Simulation summary

crystal & symmetry & case & method & result \\
\hline
orthorhombic CoRuTaTi & Pmmm & palladium-for-cobalt substitution, site fraction 1/8 & DFT (PBEsol) & density of states within about 0.4 eV of the Fermi level 0.897 states/eV per atom; spin polarisation near the Fermi level 6.52 %; net spin moment of the cell 10.15 μB; largest spin moment on one atom 1.277 μB \\
Rh2CuSi & Fm-3m & Ru substituting for Rh, 1 in 16 & r2SCAN meta-GGA & density of states within about 0.4 eV of the Fermi level 0.493 states/eV per atom \\
Zr2NbBi & P4/mmm & (110) surface, 7.8 Å film & AM05 & work function 3.7 eV \\
hexagonal CuGaMn & P-62m & aluminum-for-gallium substitution, site fraction 1/9 & PBEsol+DMFT & largest lasting moment of a d shell in the paramagnet 3.127 μB; largest instantaneous moment of a d shell 3.365 μB \\
Ag4In & R-3m & (10-11) surface, 5.1 Å film & DFT (PBEsol) & surface energy 0.8 J/m² \\
tetragonal Ba2Cd & I4/mmm & - & r2SCAN meta-GGA & energy of formation -0.3 eV per atom \\
trigonal AlAsIn3Sb3 & P3m1 & - & AM05 & density of states within about 0.4 eV of the Fermi level 0.064 states/eV per atom \\
tetragonal AuGa3Sc4 & P4/mmm & (110) facet, d_slab = 11.8 Å & HSE06 hybrid DFT & work function 4.0 eV \\